DFT results

## TiBr3 (R-3)
HSE results
theoretical minimum vertical gap between the valence and conduction bands: 2.58 eV

## CsCoS2 (cesium cobalt sulfide) (Cmcm)
r²SCAN results
cell volume per atom: 27 Å³/atom

## ZnCN2 (I-42d)
r2SCANh results
theoretical band gap: 4.2 eV

## Os2FeSn (Fm-3m)
r²SCAN results
max. atomic moment: 3.35 Bohr magnetons
μ_0M_s: 0.84 T
absolute spin polarisation at the Fermi level: 27 %
energy advantage of parallel spin alignment over the best alternative arrangement: 102 meV per magnetic atom

## LiLa4CoO8 (lithium lanthanum cobalt oxide) (Cmmm)
GGA-PBE results
net magnetization: 0.0 μB per atom

## ZrTaCo2H6 (zirconium tantalum cobalt hydride) (Amm2)
r²SCAN results
cell volume per atom: 7 Å³/atom

## intermetallic Cs2Pd (P63/mmc)
r2SCAN+rVV10 results
net magnetization: 0.0 μB per atom

## BaPdF6 (R-3m)
r2SCAN+rVV10 results
modulus of elasticity in shear: 27 GPa
E-modulus: 72 GPa